First-principles data

yttrium sulfide (YS₂) (C2/m) / PET-OMat-S (machine-learned potential) / bulk modulus K 69 GPa
Pd₄Ni₄Pt intermetallic (I4/mmm) / PET-OMat-S (machine-learned potential) / bulk modulus K 182 GPa
Al₆SbPAs₄ (Cm) / PBEsol / bulk modulus K 70 GPa
tantalum niobium germanide (TaNbGe) (Pnma) / SevenNet-l3i5 (machine-learned potential) / bulk modulus K 189 GPa